Computed values

Q: What does r2SCAN+rVV10 give for a (100)-oriented surface of CaNi2SiAs in I4mm (4.0 Å thick layer)?
A: The electronic DOS in a window of about ±0.2 eV centered on the Fermi energy is 0.687 states/eV per atom.

Q: What does PBEsol give for a (11-20)-oriented surface of NiCu3 in R-3m (3.7 Å thick layer)?
A: The net magnetic moment μ is 0.13 μ_B/atom.

Q: What does HSE06 give for the Al_{Rh} defect in CaRhN in P42/mmc (1 in every 8 substituted) (remark: doubtful: it includes the strain energy of another functional's geometry)?
A: The substitutional energy is -0.45 eV.

Task: estimate the HSE06 result for the Ni_{Au} defect in TiAu4 in C2/m (1 in every 24 substituted).
Answer: electronic DOS in a window of about ±0.4 eV centered on the Fermi energy 0.284 states/eV per atom

Q: What does r2SCAN give for VMoCu10 in C2/m (remark: doubtful: the cell and its end members may not have kept one structure)?
A: The energy of mixing ΔE_mix (reference states: VCu5 and MoCu5, both in space group Cmmm) is 9.696 meV atom⁻¹.

Q: What does r2SCAN give for a (101)-oriented surface of Ti2Co2In in P4/mbm (10.7 Å thick layer)?
A: The electronic DOS in a window of about ±0.2 eV centered on the Fermi energy is 0.789 states/eV per atom.

Q: What does MACE-MPA-0 (machine-learned potential) give for the Nb_{Ga} defect in chalcopyrite silver gallium selenide in I-42d (1 in every 8 substituted)?
A: The substitutional energy is 0.73 eV.

Task: estimate the HSE06 result for a (110)-oriented surface of NiTaO4 in I41md (7.0 Å thick layer).
Answer: E_vac − E_CBM 6.88 eV